Calculated properties

When a neutral indium-on-iridium antisite defect in monoclinic In1 Ir1 O4 in P2/c, #13 (24-atom supercell, elemental reference states) is calculated with MS2 (remark: doubtful: it includes the strain energy of another functional's geometry), the formation energy is -1.72 eV.

We ran r2SCAN on the (10-10) facet of trigonal Cs2 F6 Pt1 in P-3m1, #164 (10.7 Å thick) and found that its calculated E_g is 3.07 eV.

When a neutral molybdenum-on-rhodium antisite defect in tetragonal Hf1 Mo1 Rh1 Zr1 in P4mm, #99 (simulation box of 32 atoms) is calculated with PBEsol, the mean density of states in a window of roughly ±0.4 eV centred on E_F is 0.827 states/eV per atom.

When the (10-10) facet of hexagonal Cu5 In1 in P-62m, #189 (7.9 Å thick) is calculated with r2SCAN, the work function is 4.52 eV.

We ran HSE06 on the (111) surface of TbB6 in Pm-3m (7.1 Å film) and found that its calculated E_g is 0.00 eV.

We ran PBEsol on orthorhombic Mo1 Ti2 Zn2 Zr1 in Cmmm, #65 and found that its average volume per atom is 16.1 Å³/atom.

We ran HSE06 on tetragonal Ba2 Mn1 O1 S5 U1 in I4mm, #107 (remark: doubtful: it includes the strain energy of another functional's geometry) and found that its Ba2UMnO6–Ba2UMnS6 mixing energy (Fm-3m endmembers as reference) is -24.20 meV per atom.

When a barium substitutional on calcium in hexagonal Ca2 Sb3 Sr3 in P6_3/mcm, #193 (1 out of 8) is calculated with PET-OMat-S (machine-learned potential), the substitution energy is 0.16 eV.